First-principles data

Q: What does CCSD(T)//ωB97X-D3(BJ) give for dissociative ionization of gas-phase CoOI2 by electron impact to give CoI2⁺ + O + 2e⁻ (remark: not checked against measurements; a ground state's spin is unsure)?
A: The minimum energy thermochemically required for the reaction at 0 K is 11.40 eV.

Q: What does r²SCAN-D4//ωB97X-D3(BJ) give for the gas-phase dissociative ionization e⁻ + BH(NMe2) → BH + NMe2⁺ + 2 e⁻ (remark: not checked against measurements; a ground state's spin is unsure; the ion is taken intact, though it has a lower isomer)?
A: The minimum energy thermochemically required for the reaction at 0 K is 13.56 eV.